Calculated properties

- WS2O in P6/mmm: vdW-DF2 theoretical band gap 0.00 eV
- tetragonal CaNi<sub>4</sub>Ge<sub>6</sub>(001) slab in I-42m, thickness t = 4.4 Å: DFT (r2SCAN) theoretical band gap 0.00 eV
- orthorhombic K<sub>2</sub>Ag<sub>2</sub>ZrTe<sub>4</sub> in C222: RS-DDH theoretical band gap 2.21 eV
- monoclinic Bi<sub>3</sub>AsS<sub>3</sub> in P2<sub>1</sub>/m: HISS theoretical band gap 1.04 eV
- Hf2ZrC2N in P-3m1: hybrid DFT (HSE06) theoretical band gap 0.00 eV
- tetragonal Ba<sub>4</sub>Ti<sub>4</sub>P<sub>7</sub>N in I-42m: DFT (r2SCAN) theoretical band gap 0.00 eV
- IrRh4Cu2 in Imm2: DFT (LDA) theoretical band gap 0.00 eV
- orthorhombic MgNiSn<sub>2</sub>(100) slab in Cmmm, thickness t = 4.6 Å: hybrid DFT (HSE06) theoretical band gap 0.00 eV